Computed values

With SCAN+rVV10, we obtain for LiMgZrAu intermetallic [F-43m] a calculated band gap of 0.50 eV.
Calculations on HfIrAgSn [I-4m2] with HSE06 yield a calculated band gap of 0.43 eV.
When unstrained MgO (rock-salt, Fm-3m) is measured, the band gap is 7.8 eV (approximate). Calculations on MgO [Fm-3m] (+2% uniaxial strain along [001], other dimensions held) with GW (G0W0 from HSE06) yield a calculated band gap of 7.91 eV.
Calculations on Ga5AlP4As2 [P3m1] with LDA yield a calculated band gap of 0.40 eV.
Calculations on TaMoPt2Al4 intermetallic [Pmmm] with HSE06 yield a calculated band gap of 0.00 eV.
With N12-SX, we obtain for Ge3Si [P3m1] (+1% biaxial strain in the (0001) plane) a calculated band gap of 0.62 eV.
Calculations on Mo3Si4C7 [R3m] with HSE06 yield a calculated band gap of 0.00 eV.
Calculations on rock-salt barium monotelluride with LDA (VWN) yield a calculated band gap of 1.53 eV.